Computed values

Co3 Fe1 Ti4 in I4/mmm, I4/mmm ordering, 50% unlike pairs by DFT (PBEsol) => ΔH$_f$ -0.43 eV/atom
Nb2 Ni3 Pt1 in Pmm2 by r2SCAN meta-GGA => ΔH$_f$ -0.37 eV/atom
C1 Hf1 Mn1 in P$\bar{6}$2m by HSE06 hybrid DFT (remark: doubtful: it includes the strain energy of another functional's geometry) => ΔH$_f$ 0.10 eV/atom
Ge3 Se2 Sn3 Te4 in Cm by SCAN (remark: doubtful: it includes the strain energy of another functional's geometry) => ΔH$_f$ -0.17 eV/atom
B3Al4As6P in Imm2 by r2SCAN meta-GGA => ΔH$_f$ -0.23 eV/atom
Zr3Mo3Ge2Si in P-62m by DFT (PBEsol) => ΔH$_f$ -0.65 eV/atom
Co1 V7 in Im$\bar{3}$m by RPA@r2SCAN => ΔH$_f$ -0.05 eV/atom
C1 Cl2 La2 in P$\bar{3}$m1 by mBEEF (remark: doubtful: it includes the strain energy of another functional's geometry) => ΔH$_f$ -1.64 eV/atom
Ge5 S2 Se3 Sn1 Te1 in Cm by DFT (PBEsol) => ΔH$_f$ -0.26 eV/atom
WV2S2Se4 in P3m1 by DFT (PBEsol) (remark: doubtful: it includes the strain energy of another functional's geometry) => ΔH$_f$ -0.77 eV/atom
C1 Mo1 Si1 Ti1 in R3m by revTPSS (remark: doubtful: it includes the strain energy of another functional's geometry) => ΔH$_f$ -0.50 eV/atom
Ag1 Al1 In4 Se8 in P$\bar{4}$2m by r2SCAN meta-GGA => ΔH$_f$ -0.70 eV/atom
Al4 Co1 Ni1 W2 in P4mm by DFT (PBEsol) => ΔH$_f$ -0.26 eV/atom
Ag4 Al1 Ga3 S8 in C2 by SCAN (remark: doubtful: it includes the strain energy of another functional's geometry) => ΔH$_f$ -0.68 eV/atom
Ga1 La1 O6 Pt1 in P312 by r2SCAN meta-GGA => ΔH$_f$ -1.78 eV/atom
ZrCuAl in Imma by AM05 => ΔH$_f$ -0.41 eV/atom
Al3 Nb1 O14 Si2 Sr3 in P321 by optB88-vdW (remark: doubtful: it includes the strain energy of another functional's geometry) => ΔH$_f$ -3.36 eV/atom
Ta2Nb2Ni5 in Immm by DFT (PBEsol) => ΔH$_f$ -0.13 eV/atom
Mg2Hg2SeTe3 in R3m by MACE-MPA-0 (machine-learned potential) => ΔH$_f$ -0.56 eV/atom
C2 Ga1 Ti3 in P6$_3$/mmc by PET-OMAD-S (machine-learned potential) => ΔH$_f$ -0.89 eV/atom
Cd5 Hg1 S1 Se5 in R3 by AM05 (remark: doubtful: it includes the strain energy of another functional's geometry) => ΔH$_f$ -0.52 eV/atom
Ca2 O6 Rh1 Ru1 in C2/m by DFT (PBEsol) => ΔH$_f$ -1.86 eV/atom
Hg1 Mg2 Te4 Zn1 in P3m1 by WC => ΔH$_f$ -0.53 eV/atom
MgSbSe3 in R-3 by r2SCAN+D3(BJ) => ΔH$_f$ -0.60 eV/atom
Ba1 Ir1 O6 Sc1 in P312 by DFT-LDA (remark: doubtful: it includes the strain energy of another functional's geometry) => ΔH$_f$ -2.28 eV/atom
S3 Se3 Sn1 Zr2 in P3m1 by DFT-LDA (remark: doubtful: it includes the strain energy of another functional's geometry) => ΔH$_f$ -1.21 eV/atom
Cd3 Pb1 S1 Se3 in P3m1 by DFT-LDA (remark: doubtful: it includes the strain energy of another functional's geometry) => ΔH$_f$ -0.45 eV/atom
K1 O3 Ru1 in P2$_1$/c by r2SCAN+D3(BJ)-ATM (remark: doubtful: it includes the strain energy of another functional's geometry) => ΔH$_f$ -1.35 eV/atom
Cd1 Pb4 S4 Te1 in I4/m by SG4 => ΔH$_f$ -0.43 eV/atom
C1 Se2 in Pa$\bar{3}$ by optB88-vdW => ΔH$_f$ 0.69 eV/atom
Hg6 S4 Se1 Te1 in Cm by BEEF-vdW (remark: doubtful: it includes the strain energy of another functional's geometry) => ΔH$_f$ -0.02 eV/atom
Hg2 S1 Se4 Zn3 in R3m by DFT (PBEsol) => ΔH$_f$ -0.46 eV/atom